r²SCAN+U gives MgCoTi(PO4)3 [R3c] a mean free path at which the normalized cumulative κ_ph reaches 0.5 at 300 K in r²SCAN+U BTE calculations of 32.2 nm and a four-phonon scattering fraction for heat-carrying modes at 300 K from the Boltzmann transport equation with r2SCAN+U of 16.1 %.

r2SCAN predicts that orthorhombic PaVO5(011) surface [Pbcm] has a surface energy σ of 0.74 J m-2.

r²SCAN+U predicts that MnPdSeO6 [P-31c] has a largest local moment of 4.25 Bohr magnetons, a saturation magnetic polarisation J_s of 0.00 T and an energetic preference for ferromagnetism over the lowest-lying alternative ordering of -10 meV per magnetic atom.

Boltzmann equation in PET-MAD, on a structure that the potential relaxed and DFT didn't gives trigonal MgGeTeO6 [P312] (temperature: 300) a mean LTC at 300 K (phonon Boltzmann equation, machine-learned force field) of 12.38 W/(m·K), a largest principal value of the lattice thermal conductivity tensor at 300 K (machine learning interatomic potential, phonon BTE) of 15.23 W/(m·K), a lowest principal lattice thermal conductivity (LTC) at 300 K from a phonon BTE calculation with a machine learning potential (MLP) of 6.70 W/(m·K), a lattice thermal conductivity anisotropy ratio κ_max/κ_min at 300 K (BTE, machine-learned potential) of 2.27, a MLIP-BTE average κ_lat at 300 K with no isotope scattering of 12.72 W/(m·K) and an average phonon linewidth-to-frequency ratio at 300 K from the Boltzmann transport equation with a machine-learned interatomic potential of 1.23 %.

r²SCAN+U gives orthorhombic MgV3O7 [Pnma] a mean free path at which the normalized cumulative κ_ph reaches 0.5 at 300 K in r²SCAN+U BTE calculations of 5.1 nm and a four-phonon scattering fraction for heat-carrying modes at 300 K from the Boltzmann transport equation with r2SCAN+U of 23.3 %.

the Boltzmann equation for a metal (on r²SCAN's electron-phonon coupling, with PBEsol's spin-orbit correction) gives hexagonal Zr5SiSb3 [P6_3/mcm] an electron mean free path λ at 300 K (r2SCAN, with any SOC correction) of 5.4 nm, an electron-phonon resistivity ρ_e-ph at T = 300 K of 61.01 μΩ·cm, a 300 K resistivity of 8-nm-wide square nanowires from r2SCAN, corrected for spin-orbit interaction where applicable of 65.0 μΩ·cm, an electron transport relaxation time τ_tr at 300 K (Drude model, r2SCAN, incl. any SOC correction) of 13.2 fs, a maximum-to-minimum directional resistivity ratio from r2SCAN with any spin-orbit coupling correction of 1.91 and a lowest principal value of ρ_e-ph at 300 K from r2SCAN with any correction for spin-orbit interaction of 41.59 μΩ·cm.

In the lab, MgAl2O4 (Pnma) shows a bulk modulus of 213 GPa (calcium ferrite type, pressure derivative fixed to 4). r2SCAN predicts that CaFe2O4-type magnesium aluminum oxide has a bulk modulus of 216 GPa.

r²SCAN+U gives orthorhombic Rb2VO3 [Cmcm] (remark: the magnetic order is undecided) a largest local moment of 0.75 Bohr magnetons, a saturation magnetic polarisation J_s of 0.11 T and an energetic preference for ferromagnetism over the lowest-lying alternative ordering of 0.0 meV per magnetic atom.